PBEsol predicts that the zinc niobium selenide ZnNb2Se6 (P42/mnm, tetragonal) (P = 8 GPa) has a D(E) averaged from about 0.4 eV below to about 0.4 eV above EF of 0.471 states/eV per atom. PBEsol predicts that the Y-Fe-Ga-Bi compound YFe3GaBi (P-6m2, hexagonal) (-1.5% [1-100] uniaxial strain) has a lattice parameter a of 5.340 angstrom, a c-axis lattice parameter of 4.074 angstrom, a density ρ of 8.747 g/cc, an average nearest-neighbour interatomic distance of 2.576 angstrom, a shortest Y–X distance (X in the first shell) of 3.060 angstrom and a d_max from Y to its first coordination shell of 3.394 angstrom. r²SCAN gives the titanium tantalum carbide TiTaC2 (Pmmn, orthorhombic) (+3% shear deformation between [001] and [100]) a softest optical mode frequency at q = 0 (negative if unstable) of 115.9 cm-1. LAK gives Al1 B2 N3 (Fmm2, orthorhombic) a theoretical direct band gap of 4.392 eV. PBE gives V4AlS8 (F-43m) (+1.12% shear strain between [001] and [110]) a D(E) averaged from about 0.4 eV below to about 0.4 eV above EF of 0.406 states/eV per atom, a near-EF spin polarization of -27.85 %, a largest single-site spin moment (m_max) of 1.228 Bohr magnetons, an energy relative to the unstrained structure of 0.367 meV atom⁻¹ and a tangential stress of 0.573 GPa. WC predicts that iron sesquisulfide (R-3c, rhombohedral) (remark: doubtful) has a D(E) averaged from about 0.2 eV below to about 0.2 eV above EF of 0.359 states/eV per atom. HSE06@PBE predicts that the calcium tin oxide CaSn3O4 (Cm, monoclinic) has a theoretical direct band gap of 1.710 eV. PBEsol gives Ge1 I1 Sc1 Se2 (I-4m2, tetragonal) a softest optical mode frequency at q = 0 (negative if unstable) of 32.30 cm-1.